Simulation summary

## monoclinic C14H17ClO3S [P21]
r2SCAN+rVV10 shifted to the HSE06 gap results
refractive index at long wavelengths: 1.68
electronic permittivity: 2.84
refractive index at 589 nm: 1.71
birefringence at long wavelengths: 0.091
birefringence at 589 nm: 0.104
Abbe number: 36

## monoclinic CrBrF6 [P21]
r2SCAN+rVV10 shifted to the HSE06 gap results
refractive index at long wavelengths: 1.62
electronic permittivity: 2.64
refractive index at 589 nm: 1.65
birefringence at long wavelengths: 0.166
birefringence at 589 nm: 0.178
Abbe number: 40

## orthorhombic AgFe(SeO3)2 [Pna21]
r2SCAN+U shifted to the HSE06 gap results
refractive index at long wavelengths: 2.02
electronic permittivity: 4.09
refractive index at 589 nm: 2.10
birefringence at long wavelengths: 0.080
birefringence at 589 nm: 0.093
Abbe number: 16

## orthorhombic Zn2Ti2SnO7 [Cmcm]
r2SCAN shifted to the HSE06 gap results
refractive index at long wavelengths: 2.10
electronic permittivity: 4.41
refractive index at 589 nm: 2.18
birefringence at long wavelengths: 0.146
birefringence at 589 nm: 0.164
Abbe number: 19

## monoclinic CoC4O4·6H2O [P21/c]
r2SCAN+U+rVV10 shifted to the HSE06 gap results
refractive index at long wavelengths: 1.64
electronic permittivity: 2.70
refractive index at 589 nm: 1.67
birefringence at long wavelengths: 0.221
birefringence at 589 nm: 0.247
Abbe number: 32

## Rb4CuAgAs2 [C2/m]
r2SCAN+rVV10 shifted to the HSE06 gap results
refractive index at long wavelengths: 2.50
electronic permittivity: 6.24
refractive index at 589 nm: 3.03
birefringence at long wavelengths: 0.364
birefringence at 589 nm: 0.721
onset of direct absorption at 1 per μm: 2.20 eV

## rhombohedral NaRuF6 [R-3]
r2SCAN shifted to the HSE06 gap results
refractive index at long wavelengths: 1.61
electronic permittivity: 2.59
refractive index at 589 nm: 1.64
birefringence at long wavelengths: 0.005
birefringence at 589 nm: 0.005
Abbe number: 26

## Ca2O(SO4) [C2/m]
r2SCAN shifted to the HSE06 gap results
refractive index at long wavelengths: 1.67
electronic permittivity: 2.79
refractive index at 589 nm: 1.69
birefringence at long wavelengths: 0.014
birefringence at 589 nm: 0.016
Abbe number: 57

## tetragonal NaBiWTeO8 [I-4]
r2SCAN shifted to the HSE06 gap results
refractive index at long wavelengths: 2.10
electronic permittivity: 4.39
refractive index at 589 nm: 2.16
birefringence at long wavelengths: 0.023
birefringence at 589 nm: 0.024
Abbe number: 24

## BaEr2CoO5 [Immm]
r2SCAN+U shifted to the HSE06 gap results
refractive index at long wavelengths: 2.03
electronic permittivity: 4.10
refractive index at 589 nm: 2.07
birefringence at long wavelengths: 0.021
birefringence at 589 nm: 0.026
Abbe number: 35

## triclinic C11H12N2O4S [P-1]
r2SCAN+rVV10 shifted to the HSE06 gap results
refractive index at long wavelengths: 1.75
electronic permittivity: 3.07
refractive index at 589 nm: 1.80
birefringence at long wavelengths: 0.262
birefringence at 589 nm: 0.306
Abbe number: 22

## Bi4MgO8 [P-1]
r2SCAN shifted to the HSE06 gap results
refractive index at long wavelengths: 2.45
electronic permittivity: 6.02
refractive index at 589 nm: 2.95
birefringence at long wavelengths: 0.162
birefringence at 589 nm: 0.501
onset of direct absorption at 1 per μm: 1.89 eV

## trigonal CaMg2(PO4)2 [P-3]
r2SCAN shifted to the HSE06 gap results
refractive index at long wavelengths: 1.54
electronic permittivity: 2.38
refractive index at 589 nm: 1.55
birefringence at long wavelengths: 0.001
birefringence at 589 nm: 0.001
Abbe number: 78

## orthorhombic Hf2N2Te [Immm]
r2SCAN shifted to the HSE06 gap results
refractive index at long wavelengths: 2.86
electronic permittivity: 8.16
refractive index at 589 nm: 3.12
birefringence at long wavelengths: 0.561
birefringence at 589 nm: 0.830
onset of direct absorption at 1 per μm: 2.39 eV

## Ru2Sb3As [Pm]
r2SCAN shifted to the HSE06 gap results
refractive index at long wavelengths: 4.42
electronic permittivity: 19.5
refractive index at 589 nm: 4.82
birefringence at long wavelengths: 0.739
birefringence at 589 nm: 0.719
onset of direct absorption at 1 per μm: 1.08 eV

## tetragonal ZnMnIn4Se8 [P-4]
r2SCAN+rVV10 shifted to the HSE06 gap results
refractive index at long wavelengths: 2.58
electronic permittivity: 6.66
refractive index at 589 nm: 2.94
birefringence at long wavelengths: 0.034
birefringence at 589 nm: 0.070
onset of direct absorption at 1 per μm: 2.05 eV